{"formula": "orthorhombic La₄ZnGaO", "sg": "Cmcm", "xc": "r2SCAN", "mean Bader atomic volume of lanthanum [Å^3]": 26.5, "mean Bader atomic volume of zinc [Å^3]": 34.4, "mean Bader atomic volume of gallium [Å^3]": 36.9, "mean Bader atomic volume of oxygen [Å^3]": 12.8}
{"formula": "BaMg2ZnSe4", "sg": "Cmcm", "xc": "r²SCAN+rVV10 shifted to the HSE06 gap", "zero-frequency electronic refractive index": 2.43, "electronic part of the relative permittivity (εel)": 5.90, "index of refraction at 589 nm": 2.56, "zero-frequency electronic birefringence Δn(0)": 0.015, "birefringence value (Δn) at λ = 589 nm": 0.022, "Abbe value": 14}
{"formula": "tetragonal Ca₄Mg₃Au", "sg": "P4/mmm", "xc": "r2SCAN", "lightness (L*)": 79, "a* value": 5, "b*": -1, "C*": 5}
{"formula": "monoclinic Hf₂TiPd₄P₄", "sg": "Pm", "xc": "r2SCAN", "density of states at the Fermi energy [per eV per atom]": 0.10}
{"formula": "γ-Hf(H₂PO₄)(PO₄)·2H₂O", "xc": "r²SCAN+rVV10", "NN H–O separation [angstrom]": 0.97, "NN P–O separation [angstrom]": 1.52, "NN Hf–O separation [angstrom]": 2.02}
{"formula": "La5Ru2Bi", "sg": "I4/mcm", "xc": "r2SCAN", "Bi quadrupolar coupling magnitude [MHz]": 107, "highest-frequency Bi NQR line [MHz]": 17.8}
{"formula": "tetragonal ScPt₉In₂", "sg": "P4/mmm", "xc": "r2SCAN", "Re(ε) at 633 nm": 3.8, "imaginary part of the relative permittivity at 633 nm": 41}
{"formula": "Sr3Zn2In", "sg": "Cmmm", "xc": "r2SCAN", "lightness (L*)": 82, "a* value": 0.00, "b*": -1, "C*": 1}
{"formula": "monoclinic CsPaOBr₄", "sg": "C2/m", "xc": "r²SCAN+rVV10", "m*_DOS (electrons) [m0]": 20, "effective DOS Nc (T = 300 K) [cm⁻³]": 2.2e+21, "energy separation to the next conduction band [eV]": 0.19, "hole effective mass mp* [m0]": 1.4, "DOS effective mass m*_DOS (holes) [m0]": 1.6, "VB effective density of states at 300 K [cm⁻³]": 5.1e+19}
{"formula": "monoclinic PdAu", "sg": "P2/m", "xc": "r2SCAN", "V/N [A^3/atom]": 16}
{"formula": "cubic Ca₆Ga₂N", "sg": "Fm-3m", "xc": "r2SCAN", "electric field gradient Vzz at Ca [×10²¹ V/m²]": -3.23, "η of the EFG at Ca": 0.00, "Ca quadrupolar coupling magnitude [MHz]": 3.19, "highest-frequency Ca NQR line [MHz]": 0.683, "electric field gradient Vzz at Ga [×10²¹ V/m²]": 0.00, "electric field gradient Vzz at N [×10²¹ V/m²]": 0.00}
{"formula": "monoclinic In₂VF₆", "sg": "P2₁/c", "xc": "r²SCAN+U", "largest sphere-integrated spin magnetisation [μB]": 1.52, "altermagnetic stabilisation energy, min E_other − min EAM [meV per magnetic atom]": -25}